DFT results

Within optB88-vdW, the (100) surface of NbP (I41md) (6.7 Å film) is found to have a work function Φ of 4.99 eV.
Within PBEsol, a (100) film of LaFeSi (about 8 Å thick (on the ordered crystal's own axes), with Ce for the outermost La) is found to have a work function Φ of 3.55 eV.
Within PBE, monoclinic nickel diphosphide(001) surface (12.1 Å film) is found to have a work function Φ of 4.93 eV.
A (110) film of Na3Bi (about 13 Å thick, with Au for the outermost Na) was studied in PBEsol, where its work function Φ equals 3.86 eV.
The (001) surface of Co2GeSi (P21) (4.6 Å film) was studied in PBEsol, where its work function Φ equals 4.67 eV.
Within PBE, Pb incorporated on the Sb sublattice (PbSb) in a sheet of InSbTe3 (25% Pb) (remark: doubtful) is found to have a work function Φ of 4.85 eV.
Within PBEsol, rocksalt zirconium nitride(001) surface (Fm-3m, cubic) (6.8 Å film) is found to have a work function Φ of 2.37 eV. In experiments on ZrN (Fm-3m), the work function is 3.9 eV.
Within PBE, a (110) film of RuNiAl2 (about 10 Å thick, with Co for the outermost Al) is found to have a work function Φ of 4.94 eV.